Computed values

At the PBE+U level, orthorhombic TlNi₅F₁₂ (space group Cmmm) shows a formation energy of -2.25 eV per atom.
At the PBE level, trigonal ZrHfN₂ (space group P-3m1) (remark: doubtful: it includes the strain energy of another functional's geometry) shows an energy relative to the P-6m2 order with 25% unlike pairs of -0.001 meV/atom.
According to GW (G₀W₀@PBE), ZrO2 (space group P42/nmc) has a calculated band gap of 5.57 eV. In experiments on it, the band gap is 5.8 eV (tetragonal).
According to optB88-vdW, hexagonal MoNbSe₂Te₂ (space group P-6m2) has a density of states within about 0.2 eV of the Fermi level of 0.687 states/eV per atom.